MACE-MPA-0 (machine-learned potential) gives KAgIn2Se4 in I-4 (remark: doubtful: the cell and its end members may not have kept one structure) a mixing energy relative to AgInSe2 and KInSe2 in the I-42d structure of 49.16 meV per atom.